Q: What does transition-state theory on rev-vdW-DF2//r²SCAN+rVV10 give for the reaction O-H* + Hf(NEtMe)4 → O-Hf(NEtMe)3* + HNEtMe (Hf(NEtMe)4 = tetrakis(ethylmethylamido)hafnium) at a full inhibitor layer of bis(dimethylamino)dimethylsilane (bound by SiMe2(NMe2)2 + H* → SiC4H12N* + C2H7N; 2.1 per nm²), less one molecule per cell, on amorphous SiO₂ with 4.1×10¹⁴ OH/cm² (1.45 nm² slab cell, gas phase at 10 Pa) (remark: not checked against measurements; one patch of a glass that a learned potential made; the reference layer relaxed to a lower form; the slab has a lower form; with estimated vibrations)?
A: The log10(r_net / s⁻¹) per site at 150 °C, competing reactions neglected is 1.7, the log10(r_net / s⁻¹) per site at 250 °C, competing reactions neglected is 0.7 and the log10(r_net / s⁻¹) per site at 350 °C, competing reactions neglected is 0.1.